compound & symmetry & system & functional & remark & result \\
\hline
MoS2 & R-3m & - & rVV10 & - & density of states N(E) averaged over approximately E$_{F}$ ± 0.4 eV 0.512 states/eV per atom; max. Γ phonon freq. (computed cell) 378.4 cm⁻¹ \\
B7AlN4P4 & P3m1 & - & vdW-DF3-opt2 & - & density of states N(E) averaged over approximately E$_{F}$ ± 0.4 eV 0.028 states/eV per atom \\
VCu2 & Cmcm & on the lattice of VAu2 & GGA-PBEsol & - & density of states N(E) averaged over approximately E$_{F}$ ± 0.4 eV 0.991 states/eV per atom; max. Γ phonon freq. (computed cell) 159.4 cm⁻¹; highest spin moment of any atom 2.170 μB \\
In$_{2}$Al$_{4}$N$_{3}$As$_{3}$ & P3m1, no. 156 & cell parameters taken from Ga$_{2}$Al$_{4}$N$_{3}$As$_{3}$ & LDA & - & density of states N(E) averaged over approximately E$_{F}$ ± 0.4 eV 0.105 states/eV per atom \\
Pb3Si11 & I-4m2 & - & SOGGA & - & density of states N(E) averaged over approximately E$_{F}$ ± 0.4 eV 0.141 states/eV per atom \\
Zr4V3CrGe4 & C2/m & at 5 GPa & HSE & - & density of states N(E) averaged over approximately E$_{F}$ ± 0.4 eV 0.329 states/eV per atom \\
O3-cobalt dioxide & - & - & vdW-DF2 & - & density of states N(E) averaged over approximately E$_{F}$ ± 0.4 eV 0.947 states/eV per atom; spin polarization near E$_{F}$ -49.45 %; highest spin moment of any atom 0.627 μB \\
Ti$_{3}$Zn$_{2}$Al & P2/m, no. 10 & - & LDA & - & density of states N(E) averaged over approximately E$_{F}$ ± 0.4 eV 0.932 states/eV per atom \\
Ti$_{6}$InBi & P$\bar{6}$m2, no. 187 & - & LDA & - & density of states N(E) averaged over approximately E$_{F}$ ± 0.4 eV 1.357 states/eV per atom \\
AuNi$_{5}$ & Cmmm, no. 65 & - & HSE & doubtful: the cell isn't fully relaxed & density of states N(E) averaged over approximately E$_{F}$ ± 0.4 eV 0.277 states/eV per atom; spin polarization near E$_{F}$ -23.89 %; highest spin moment of any atom 1.032 μB \\
Mg$_{2}$Pd$_{2}$Al & C2/m, no. 12 & - & GGA-PBEsol & - & density of states N(E) averaged over approximately E$_{F}$ ± 0.4 eV 0.356 states/eV per atom \\
Au2SbSe & Cm & - & GGA-PBEsol & - & density of states N(E) averaged over approximately E$_{F}$ ± 0.4 eV 0.379 states/eV per atom; max. Γ phonon freq. (computed cell) 154.6 cm⁻¹ \\
La$_{2}$NiRhGe$_{6}$ & Amm2, no. 38 & - & LDA & - & density of states N(E) averaged over approximately E$_{F}$ ± 0.4 eV 0.333 states/eV per atom \\
IrInO$_{4}$ & I4$_{1}$md, no. 109 & cell parameters taken from IrAlO$_{4}$ & r²SCAN & - & density of states N(E) averaged over approximately E$_{F}$ ± 0.4 eV 0.421 states/eV per atom \\
TaNb2V3Mn6 & Cmmm & - & MS2 & - & density of states N(E) averaged over approximately E$_{F}$ ± 0.4 eV 0.363 states/eV per atom \\
NbWMo$_{3}$ & Cmcm, no. 63 & - & GAM & - & density of states N(E) averaged over approximately E$_{F}$ ± 0.4 eV 0.451 states/eV per atom; G$_{VRH}$ 149.5 GPa; Hill Young's modulus E$_{H}$ 374.9 GPa; max. Γ phonon freq. (computed cell) 279.2 cm⁻¹; Poisson's ratio (Hill) 0.254; longitudinal sound velocity v$_{l}$ (polycrystalline) 6.252 km/s \\
TaVNi$_{6}$ & Cmmm, no. 65 & - & GGA-PBEsol & - & density of states N(E) averaged over approximately E$_{F}$ ± 0.4 eV 0.659 states/eV per atom; G$_{VRH}$ 109.1 GPa; Hill Young's modulus E$_{H}$ 284.8 GPa; max. Γ phonon freq. (computed cell) 286.1 cm⁻¹; energy of mixing ΔE$_{mix}$ (reference states: TaNi$_{3}$ and VNi$_{3}$, both in space group I4/mmm) 12.42 meV/atom; Poisson's ratio (Hill) 0.305 \\
Sr$_{3}$MgAg$_{2}$ & P4/mmm, no. 123 & - & HISS & - & density of states N(E) averaged over approximately E$_{F}$ ± 0.4 eV 0.695 states/eV per atom \\
ordered Ti$_{1.5}$Zr$_{1.5}$MoC$_{4}$ & P3m1, no. 156 & - & HSE & - & density of states N(E) averaged over approximately E$_{F}$ ± 0.4 eV 0.400 states/eV per atom \\
CoNi$_{3}$Al$_{8}$ & Pm$\bar{3}$m, no. 221 & - & r²SCAN & - & density of states N(E) averaged over approximately E$_{F}$ ± 0.4 eV 0.498 states/eV per atom; max. Γ phonon freq. (computed cell) 335.0 cm⁻¹ \\
Au$_{6}$Sn$_{2}$Bi$_{3}$Sb & Amm2, no. 38 & - & r²SCAN & - & density of states N(E) averaged over approximately E$_{F}$ ± 0.4 eV 0.432 states/eV per atom; max. Γ phonon freq. (computed cell) 132.5 cm⁻¹; energy of mixing ΔE$_{mix}$ (reference states: Au$_{3}$SnSb$_{2}$ and Au$_{3}$SnBi$_{2}$, both in space group I4/mmm) 2.384 meV/atom \\
Ba3Sc2ZrO9 & P-3m1 & +4.5% biaxial strain in the (11-20) plane, other dimensions held & GGA-PBEsol & - & density of states N(E) averaged over approximately E$_{F}$ ± 0.4 eV 0.827 states/eV per atom; average in-plane normal stress (+ tensile, − compressive) 11.30 GPa \\
NiPd$_{3}$In$_{4}$ & Im$\bar{3}$m, no. 229 & - & GGA-PBEsol & - & density of states N(E) averaged over approximately E$_{F}$ ± 0.4 eV 0.389 states/eV per atom; max. Γ phonon freq. (computed cell) 190.0 cm⁻¹; energy of mixing ΔE$_{mix}$ (reference states: PdIn and NiIn, both in space group Pm$\bar{3}$m) 19.07 meV/atom \\
Ba2SrCu3O6 & C2/m & +1.6% biaxial strain in the (100) plane & HSE & - & density of states N(E) averaged over approximately E$_{F}$ ± 0.4 eV 0.152 states/eV per atom; strain-induced change in total energy 5.082 meV/atom; average in-plane normal stress (+ tensile, − compressive) 3.442 GPa \\